Cu3La3P4 [No. 220]; DFT-PBEsol; calculated density 6.43 g cm⁻³; decomposition energy (negative if stable) 123 meV/atom
NbLuO3 [No. 4]; r2SCAN+rVV10; calculated density 8.64 g cm⁻³; decomposition energy (negative if stable) -49 meV/atom; cohesive energy of the solid 7.30 eV/atom
Al2Cu2Dy [No. 139]; DFT-PBEsol; calculated density 6.83 g cm⁻³; total density of states (TDOS) at EF 0.49 per eV per atom
Zn5Ba2O7 [No. 31]; DFT (r2SCAN); calculated density 6.20 g cm⁻³; decomposition energy (negative if stable) 34 meV/atom; cohesive energy of the solid 4.20 eV/atom
KFePtO4 [P-1]; r2SCAN+U; calculated density 5.78 g cm⁻³; decomposition energy (negative if stable) -21 meV/atom
Tl4Ir7Pr23 [No. 186]; DFT (r2SCAN); calculated density 8.87 g cm⁻³; decomposition energy (negative if stable) 5 meV/atom; total density of states (TDOS) at EF 0.86 per eV per atom
CdHgSe2 [No. 115]; r2SCAN+rVV10; calculated density 6.81 g cm⁻³; decomposition energy (negative if stable) 17 meV/atom; cohesive energy of the solid 2.33 eV/atom
chalcopyrite ZnGeN2; DFT (r2SCAN); calculated density 6.09 g cm⁻³; cohesive energy of the solid 4.06 eV/atom
Rh7Ag2In8 [I4/mmm]; DFT-PBEsol; calculated density 10.93 g cm⁻³; decomposition energy (negative if stable) 20 meV/atom; total density of states (TDOS) at EF 0.39 per eV per atom
Zn2NdSi2 [No. 139]; DFT (r2SCAN); calculated density 6.09 g cm⁻³; decomposition energy (negative if stable) 65 meV/atom; total density of states (TDOS) at EF 0.31 per eV per atom
CaBaN4 [No. 12]; DFT (r2SCAN); calculated density 4.13 g cm⁻³; decomposition energy (negative if stable) 33 meV/atom; cohesive energy of the solid 4.51 eV/atom; total density of states (TDOS) at EF 0.06 per eV per atom
ReV2H [No. 119]; DFT (r2SCAN); calculated density 11.08 g cm⁻³; decomposition energy (negative if stable) 90 meV/atom; total density of states (TDOS) at EF 0.38 per eV per atom
Lu5CN4 [No. 139]; DFT (r2SCAN); calculated density 11.59 g cm⁻³; decomposition energy (negative if stable) 70 meV/atom; cohesive energy of the solid 6.53 eV/atom; total density of states (TDOS) at EF 0.28 per eV per atom
ZrSc5N6 [No. 12]; DFT (r2SCAN); calculated density 4.83 g cm⁻³; decomposition energy (negative if stable) -8 meV/atom; cohesive energy of the solid 6.73 eV/atom; total density of states (TDOS) at EF 0.13 per eV per atom
MgBaSi [No. 129]; rev-vdW-DF2; calculated density 3.78 g cm⁻³; decomposition energy (negative if stable) -83 meV/atom; total density of states (TDOS) at EF 0.11 per eV per atom [expt.: density = 3.76 g/cm³ (anti-PbFCl type, from cell volume, X-ray)]
LiSb3Te2 [No. 164]; DFT-PBEsol; calculated density 6.25 g cm⁻³; decomposition energy (negative if stable) 67 meV/atom
NiHf2S4 [C2/m]; DFT (r2SCAN); calculated density 7.17 g cm⁻³; decomposition energy (negative if stable) 111 meV/atom; total density of states (TDOS) at EF 0.21 per eV per atom
Os5NiW4 [No. 38]; DFT (r2SCAN); calculated density 20.04 g cm⁻³; decomposition energy (negative if stable) 105 meV/atom; cohesive energy of the solid 7.61 eV/atom; total density of states (TDOS) at EF 0.76 per eV per atom
ScCdCuO3 [No. 160]; r2SCAN+rVV10; calculated density 5.72 g cm⁻³; decomposition energy (negative if stable) 107 meV/atom; cohesive energy of the solid 5.13 eV/atom
Ir3Ti12Si [No. 202]; DFT-PBEsol; calculated density 8.06 g cm⁻³; decomposition energy (negative if stable) -4 meV/atom; total density of states (TDOS) at EF 1.37 per eV per atom
YSbO3 [R-3]; vdW-DF-cx; calculated density 4.83 g cm⁻³; decomposition energy (negative if stable) 154 meV/atom
ZnNi3 [No. 221]; DFT (r2SCAN); calculated density 9.10 g cm⁻³; decomposition energy (negative if stable) 22 meV/atom; cohesive energy of the solid 3.96 eV/atom; total density of states (TDOS) at EF 0.62 per eV per atom
CoO2 [No. 62]; DFT (r2SCAN); calculated density 5.52 g cm⁻³; decomposition energy (negative if stable) 17 meV/atom; cohesive energy of the solid 4.57 eV/atom; total density of states (TDOS) at EF 0.07 per eV per atom
Mg2PtGa [F-43m]; DFT (r2SCAN); calculated density 8.11 g cm⁻³; decomposition energy (negative if stable) 177 meV/atom; cohesive energy of the solid 3.52 eV/atom; total density of states (TDOS) at EF 0.25 per eV per atom
zircon VTbO4; DFT (r2SCAN); calculated density 5.65 g cm⁻³; decomposition energy (negative if stable) -211 meV/atom
VInBa2O6 [No. 99]; r2SCAN+rVV10; calculated density 6.53 g cm⁻³; decomposition energy (negative if stable) 56 meV/atom; cohesive energy of the solid 5.72 eV/atom
IrBiSe2 [No. 166]; r2SCAN+rVV10; calculated density 9.39 g cm⁻³; decomposition energy (negative if stable) 128 meV/atom; cohesive energy of the solid 4.14 eV/atom; total density of states (TDOS) at EF 0.24 per eV per atom
Sc5Si9 [No. 38]; DFT-PBEsol; calculated density 3.44 g cm⁻³; total density of states (TDOS) at EF 0.35 per eV per atom
LaCu4P3 [P4/nmm]; DFT (r2SCAN); calculated density 6.56 g cm⁻³; decomposition energy (negative if stable) 11 meV/atom; cohesive energy of the solid 4.27 eV/atom; total density of states (TDOS) at EF 0.14 per eV per atom
CaCu3Ti4O12 [Im-3]; r2SCAN+U; calculated density 5.04 g cm⁻³; decomposition energy (negative if stable) 1 meV/atom
Ni3SrAs3 [No. 223]; DFT (r2SCAN); calculated density 6.06 g cm⁻³; decomposition energy (negative if stable) 118 meV/atom; cohesive energy of the solid 3.97 eV/atom; total density of states (TDOS) at EF 0.66 per eV per atom
AlRuRe [No. 99]; DFT (r2SCAN); calculated density 12.58 g cm⁻³; cohesive energy of the solid 6.21 eV/atom; total density of states (TDOS) at EF 0.534 per eV per atom